Simulation summary

Calculations on LiReN$_{2}$ (P6$_{3}$/mmc) with r2SCAN yield a mass per unit volume of 10.04 g/cc and a cohesive energy of the solid of 5.34 eV/atom.
With r²SCAN+rVV10, we obtain for Mg(ClO4)2·2H2O (C2/m) a mass per unit volume of 2.41 g/cc, a decomposition energy (negative if stable) of 51 meV per atom and a cohesive energy of the solid of 3.27 eV/atom.
Calculations on LiMgH$_{2}$(BH$_{4}$) (P$\bar{1}$) with r2SCAN yield a mass per unit volume of 0.96 g/cc and a cohesive energy of the solid of 2.88 eV/atom.
With r2SCAN, we obtain for MnCo2Zn2 (P41212) a mass per unit volume of 7.97 g/cc, a cohesive energy of the solid of 3.22 eV/atom and a density of states at the Fermi energy of 0.37 per eV per atom.
With PBE, we obtain for HfPtSi (Pnma) a mass per unit volume of 13.66 g/cc, a decomposition energy (negative if stable) of -114 meV per atom, a cohesive energy of the solid of 6.60 eV/atom and a density of states at the Fermi energy of 0.08 per eV per atom.
With PBEsol, we obtain for YAgS$_{2}$ (R$\bar{3}$m) a mass per unit volume of 5.32 g/cc.
Calculations on Ir$_{2}$MoO$_{6}$ (P312) with r2SCAN yield a mass per unit volume of 10.01 g/cc, a decomposition energy (negative if stable) of 72 meV per atom and a cohesive energy of the solid of 5.43 eV/atom.
Calculations on Mo$_{2}$Ni$_{3}$Ir$_{3}$ (P$\bar{6}$m2) with r2SCAN yield a mass per unit volume of 14.86 g/cc, a decomposition energy (negative if stable) of 24 meV per atom, a cohesive energy of the solid of 6.02 eV/atom and a density of states at the Fermi energy of 0.70 per eV per atom.